Q: What does r2SCAN+rVV10 give for Cu2ZnGeTe2S2 (P2_12_12, #18)?
A: The E_form is -0.33 eV/atom.

Task: estimate the r2SCAN meta-GGA result for CrTiN2 (R-3m, #166).
Answer: magnetic moment 0.51 Bohr magnetons per atom